Computed values

* BiSbTe3 in R3m, point defect B_i: a hydrogen-like model (on r2SCAN+rVV10's band mass) (remark: a hydrogen-like estimate) donor transition level below the conduction band minimum 0.00 eV
* AgGaO2 in Pna21, (100) surface: r2SCAN specific surface energy 0.99 J m⁻²